Crystal, Case, Method, Remark, Result
"Si(100)-(2×1), with one H on each dimer atom, carrying the product of Si-H* + Ru(cymene)(chd) → Si-Ru(cymene)(chd·H)*", "H2 adsorbed, 1.18 nm² cell", transition-state theory on HSE06-D3(BJ)//r2SCAN+rVV10, not checked against measurements; the precursor's own reaction is doubtful, kB T² d ln k_des/dT for molecular desorption at 250 °C 0.00 eV; log10 of the rate coefficient for molecular desorption in s⁻¹ at 150 °C 11.9; log10 of the rate coefficient for molecular desorption in s⁻¹ at 250 °C 11.9; log10 of the rate coefficient for molecular desorption in s⁻¹ at 350 °C 11.9; log10 of the rate coefficient for molecular desorption in s⁻¹ at 450 °C 11.9
amorphous HfO2 with 6.7 OH per nm², "tris(cyclopentadienyl)lanthanum adsorbed on a full inhibitor layer of (dimethylamino)trimethylsilane (bound by SiMe3(NMe2) + H* → SiC3H9* + C2H7N; 2.5 per nm²), less one molecule per cell,, 1.19 nm² cell", transition-state theory on r2SCAN+rVV10, not checked against measurements; one patch of a glass that a learned potential made; with estimated vibrations, "kB T² d ln k_des/dT for molecular desorption at 250 °C 1.26 eV; lg(A/s⁻¹) for desorption of the undissociated molecule, T = 250 °C 19.4; log10 of the rate coefficient for molecular desorption in s⁻¹ at 150 °C 4.4; log10 of the rate coefficient for molecular desorption in s⁻¹ at 250 °C 7.3; log10 of the rate coefficient for molecular desorption in s⁻¹ at 350 °C 9.2"
disordered RuO₂ adlayer on Ru(0001) with surface OH coverage of 3.8 per nm² (model of native RuOx on Ru), "tetrakis(dimethylamido)hafnium adsorbed on a full inhibitor layer of bis(dimethylamino)dimethylsilane (bound by SiMe2(NMe2)2 + H* → SiC4H12N* + C2H7N; 1.9 per nm²), less one molecule per cell,, A = 1.57 nm² per cell", transition-state theory on rev-vdW-DF2//r2SCAN+rVV10, not checked against measurements; its electronic state is in doubt; one patch of a glass that a learned potential made; with estimated vibrations, kB T² d ln k_des/dT for molecular desorption at 250 °C 1.56 eV; log10 of the rate coefficient for molecular desorption in s⁻¹ at 150 °C 3.6; log10 of the rate coefficient for molecular desorption in s⁻¹ at 250 °C 7.2; log10 of the rate coefficient for molecular desorption in s⁻¹ at 350 °C 9.6
pristine Cu(111), "HfCl4 adsorbed on a full inhibitor layer of pinacolborane (bound by HBpin → BC6H12O2* + ½ H2; 2.7 per nm²), less one molecule per cell,, A = 1.48 nm² per cell", transition-state theory on optB88-vdW//r2SCAN+rVV10, "not checked against measurements; the inhibitors move aside, over an unknown barrier; with estimated vibrations", kB T² d ln k_des/dT for molecular desorption at 250 °C 1.25 eV; log10 of the rate coefficient for molecular desorption in s⁻¹ at 150 °C 1.9; log10 of the rate coefficient for molecular desorption in s⁻¹ at 250 °C 4.8; log10 of the rate coefficient for molecular desorption in s⁻¹ at 350 °C 6.7